First-principles data

Q: What does r2SCAN+rVV10 give for the reaction Si-CH3 + HF → Si-F + CH4 of one molecule with one Si-CH3 bond in a-SiC:H with 42 at.% H (modeled as Si40C44H60) (mean over 3 typical bonds) (remark: this method missed its lab check on reaction energies; the glass is a bond-switching model)?
A: The reaction energy ΔE (from the isolated molecule and bare glass, byproduct released as gas, negative if favorable) is -1.70 eV.

Q: What does optB88-vdW//rev-vdW-DF2 give for the reaction cyclo[C(CH2CH3)CH2CH2CHCH]* → EtCpH* + H* on Si-terminated IrSi(011) (axes b < a < c) (EtCpH: 1-ethylcyclopentadiene) (remark: not checked against measurements)?
A: The reaction energy at infinite separation of the adsorbed species is 0.14 eV.